Simulation summary

GGA-PBEsol run on MnAu2 in I4/mmm, (001) surface, 4.3 Å film finished: electron work function = 4.8 eV
rev-vdW-DF2 run on AlCuSb4Te8 in C2/m, two-dimensional (2D) nanosheet, 2L finished: electron work function = 4.6 eV
vdW-DF run on PRu2 (111) surface in Fm-3m, film thickness 15.8 Å finished: electron work function = 4.4 eV
vdW-DF-cx run on NaCl-type PSc (001) surface, film thickness 15.8 Å finished: electron work function = 4.4 eV
BLYP run on Cd3Nb (111) surface in Pm-3m, film thickness 12.2 Å finished: electron work function = 3.4 eV
revPBE run on PdNiSi2 in Pmn21, (100) surface, 5.1 Å film finished: electron work function = 4.3 eV
GGA-PBE run on LiNiOS (11-20) surface in P3m1, film thickness 6.0 Å finished: electron work function = 5.0 eV
rev-vdW-DF2 run on NbS4Se2W2 in Cm, two-dimensional (2D) nanosheet, 2L (remark: doubtful) finished: electron work function = 6.0 eV
BLYP run on FeB-type TiSi in Pnma, (001) surface, 10.0 Å film finished: electron work function = 3.8 eV
DFT-LDA run on Si2V, (001)-cut slab, approx. thickness 10 Å, Nb instead of the outermost V finished: electron work function = 4.0 eV
GGA-PBEsol run on AlN3Zr2 (001) surface in I4/mmm, film thickness 13.3 Å finished: electron work function = 2.4 eV
GGA-PBE run on ScSe, (001)-cut slab, approx. thickness 8 Å, Mn instead of the outermost Sc finished: electron work function = 4.0 eV